Simulation summary

With PBE0@PBE, we obtain for the (010) surface plane of Al$_{2}$PAs in Cm (6.0 Å film) a calculated band gap of 1.65 eV.
With LAK, we obtain for NiCoPd in P3m1 a net moment of 1.00 μB/atom.
Calculations on GeSi$_{3}$C$_{3}$Sn in P3m1 with DFT (PBE) yield an energy of formation of 0.33 eV/atom.
With r2SCAN meta-GGA, we obtain for the (001) surface of IrGe in Pnma (12.5 Å film) a surface energy of 1.62 J/m2.
With DFT-LDA, we obtain for the (0001) surface plane of Lu$_{2}$S$_{3}$ (lutetium sulfide) in R$\bar{3}$c (9.0 Å film) (remark: doubtful: it includes the strain energy of another functional's geometry) a surface energy of 0.30 J/m2.
With DFT-LDA, we obtain for the (11$\bar{2}$0) surface plane of Si$_{2}$CGe in R3m (10.0 Å film) a work function of 4.65 eV.
Calculations on PbGeCSi in P3m1 with DFT-LDA yield a density of states within about 0.2 eV of the Fermi level of 0.131 states/eV per atom, a shear modulus (Hill average) of 59.93 GPa, a Young's modulus (Hill average) of 147.7 GPa, an elastic constant C11 of 185.0 GPa, an elastic constant C12 of 56.90 GPa and an elastic constant C13 of 27.94 GPa.
Calculations on the (110) surface plane of MnCrTe$_{2}$ in P4/mmm (8.6 Å film) with DFT (PBE) yield a work function of 4.07 eV.
Calculations on Mo3RuNi2Si3 in P3m1 with DFT-LDA yield a density of states within about 0.4 eV of the Fermi level of 0.437 states/eV per atom.
Calculations on the (10-10) surface of Al5InN6 in P31m (9.6 Å film) with DFT-LDA (remark: doubtful: it includes the strain energy of another functional's geometry) yield a surface energy of 2.33 J/m2.
With HSE06 hybrid DFT, we obtain for the (100) surface of SnSi2Ge3 in I-4m2 (8.1 Å film, hydrogen-capped) an ionization energy of 4.77 eV.
Calculations on a neutral Al-on-Ga antisite (next to 4 As) in AlGa$_{5}$P$_{2}$As$_{4}$ in R3 (24-atom cell, from the pure elements) with DFT-LDA (remark: doubtful: it includes the strain energy of another functional's geometry) yield a defect formation energy of -0.30 eV.
With DFT (PBE), we obtain for the (110) surface plane of WGeSi in I4mm (6.9 Å film) (remark: doubtful: it includes the strain energy of another functional's geometry) a surface energy of 1.90 J/m2.
With r2SCAN meta-GGA, we obtain for the (100) surface plane of Al$_{2}$GaP$_{3}$ in I$\bar{4}$m2 (7.7 Å film) an electron affinity of 4.29 eV.
Calculations on the (11$\bar{2}$0) surface plane of Ti$_{2}$SeS in P$\bar{6}$m2 (11.5 Å film) with r2SCAN meta-GGA yield a density of states within about 0.2 eV of the Fermi level of 0.746 states/eV per atom.
Calculations on a neutral As-on-Ga antisite in GaAs (gallium arsenide) in P$\bar{3}$m1 (36-atom cell, As-rich) with MACE-MPA-0 (machine-learned potential) yield a defect formation energy of 0.28 eV.